| Formula | Space group | Method | Result |
|---|---|---|---|
| WMo3 | P4/nmm, No. 129 | N12 | volume 15.5 Å³/atom |
| Cu5ZnAl2 | Cmmm | HSE06 | density of states within about 0.2 eV of the Fermi level 0.179 states/eV per atom |